DFT results

PET-OMAD-S (machine-learned potential) gives RbSr2AsI2 (P-6m2) a bulk elastic modulus of 21 GPa.
PBE predicts that monoclinic Ti3Se2O4 (C2, #5) ((001) biaxial strain, ε = -3%) has a lattice parameter along the a axis of 5.738 Å, a b-axis length of 11.06 Å, a c-axis lattice parameter of 6.959 Å, a density of 2.754 g/cc, an avg. NN distance rNN of 1.938 Å and a shortest Se nearest-neighbour distance of 2.411 Å.